Calculated properties

Crystal, Symmetry, System, Theory, Remark, Result
Ta2NbMo5, I4/mmm, -, PBEsol, -, V/N 16.1 A^3/atom
Sc3S4, C2/m, -, PET-OMat-S (machine-learned potential), without LO-TO splitting, highest phonon wavenumber at q = 0 (without LO–TO splitting) 335 cm^-1
CdFe3N4, Pc, -, MACE-MPA-0 (machine-learned potential), -, V/N 11.1 A^3/atom
CrCo5, P4/mmm, -, MACE-MPA-0 (machine-learned potential), -, lowest zone-centre optic mode frequency (negative when imaginary) 107.1 cm^-1
Mg2AsN3, Cmc2_1, +2.25% [100]/[001] shear strain, r2SCAN, -, median optical transition energy 8.497 eV; energy difference ΔE with respect to the unstrained lattice 1.661 meV atom⁻¹; τ 1.949 GPa
CuZr, Pm-3m, -, PBEsol, -, N(E) within ~0.2 eV of EF 1.347 states/eV per atom; avg. Fermi velocity vF 3.073 10⁵ m/s
Ti2FePd9, P4/mmm, +1.5% [001]/[100] shear strain, PBEsol, -, average nearest-neighbor distance 2.695 Å; min. Pd–1NN distance 2.676 Å; longest Pd–X distance (X = first-shell neighbor) 2.781 Å
Ga6P2BiSb3, P3m1, -, SevenNet-0 (machine-learned potential), -, lowest zone-centre optic mode frequency (negative when imaginary) 23.67 cm^-1
U2Ru2Ga, P4/mbm, -, rMS-RPBEl, -, N(E) within ~0.2 eV of EF 1.489 states/eV per atom
Ti2Au3, Cmcm, -, optB88-vdW, -, magnetic moment 0.32 μB per atom
HgF2, Pnma, -, WC, -, theoretical bandgap energy 0.76 eV
Nb12AlSi5C6, P-62m, -, r2SCAN, -, ΔEf -0.63 eV atom⁻¹